Formula & Space group & System & Method & Remark & Result \\
\hline
LaYO3 & P-6m2 & Sr substituting for La, 1 in 6 & r2SCAN & - & calculated largest spacing between adjacent energy levels near the Fermi level 2.526 eV; calculated ε(lowest unoccupied) − ε(highest occupied) 0.000 eV \\
MnFe3Pt2Al6 & I4mm & - & PBEsol+DMFT & - & maximum PM-phase persistent d-shell moment 1.863 μ_B; instantaneous d-shell moment (maximum over sites) 2.467 μ_B; quasiparticle mass enhancement 1/Z 2.552 \\
intermetallic CaPtPdGa₂ & P4/nmm, no. 129 & (1 0 0) surface plane, 6.1 Å film & HISS & - & calculated band gap 0.00 eV \\
Si₃CSn₂ & Cm, no. 8 & v_C (q = 0), 36-atom cell & r2SCAN & doubtful: the result may have an error that comes from the set-up or the analysis & average outward movement of the atoms coordinating the defect site -0.461 Å \\
intermetallic BaIrIn₂ & Cmcm, no. 63 & (1 1 0) surface plane, 4.1 Å film & r2SCAN & - & mean NN distance 2.774 Å; film thickness t from the outermost nuclear positions 2.964 Å; minimum interatomic distance 2.638 Å \\
zirconium tantalum carbide ZrTaC₂ & P4/nmm, no. 129 & (1 0 0) surface plane, 9.6 Å film & HLE17 & - & electron work function 4.01 eV \\
Zn₂GeSe₄ & I4̄2d, no. 122 & - & HSE06 & - & ΔE_f -0.51 eV/atom \\
intermetallic Co₄Ni & I4/m, no. 87 & - & MEAM (force field) & without LO-TO splitting & highest Γ-point phonon frequency 295 1/cm \\
intermetallic Nb₄Ir₃Rh & Pmmm, no. 47 & v_Ir (q = 0) (next to 2 Ir, 8 Nb and 2 Rh), 32-atom cell, from the pure elements & SOGGA & doubtful: it includes the strain energy of another functional's geometry & defect formation energy 3.74 eV \\
chromium nickel germanide CrNiGe & Cmcm, no. 63 & v_Ni (q = 0), 24-atom cell & PBEsol+DMFT & - & maximum PM-phase persistent d-shell moment 2.685 μ_B; instantaneous d-shell moment (maximum over sites) 3.162 μ_B \\
intermetallic Y₃Fe₄Ga₄ & I4̄2m, no. 121 & v_Y (q = 0), 33-atom cell & r2SCAN & doubtful: the cells may differ in a second way, such as a distortion that only some of them made, so their differences needn't come from the stated change & M_tot per cell 27.83 μ_B; maximum atom-resolved spin moment 2.607 μ_B \\
L10 TaIr & - & - & OFR2 & - & electronic density of states near the Fermi level (within about 0.4 eV) 0.746 states/eV per atom \\
intermetallic WAg & Cmme, no. 67 & (1 0 0) surface plane, 7.9 Å film & v2-sregTM & - & electron work function 4.09 eV \\
Ba3Sr3Mg2 & Immm & (010) surface, 8.9 Å film & r2SCAN & - & electron work function 2.49 eV \\
tin copper oxide Sn₃CuO₄ & - & F_O (next to 4 Sn) in a sheet, 1 in 16 & HSE06 & doubtful & electron work function 4.64 eV \\
intermetallic ZrFeZn₄ & F4̄3m, no. 216 & Ni_Fe, 1 in 4 & optPBE-vdW & - & substitution energy E_sub 0.26 eV \\